Calculated properties

Q: What does DFT-PBEsol give for a Eu substitutional on K (EuK) in K2MgH4 (I4/mmm) (under +3.6% of biaxial strain in the (001) plane, 1 in 18)?
A: The lattice parameter along the a axis is 4.135 Å, the c is 13.15 Å, the mean dopant–neighbour distance over the 9 closest atoms is 2.535 Å and the ΔV_atom/V_atom is -0.199 %.